- NaLiGaH₂ (No. 107), Zn_Ga, 1 in 5: PBE+D4 density of states within about 0.4 eV of the Fermi level 0.114 states/eV per atom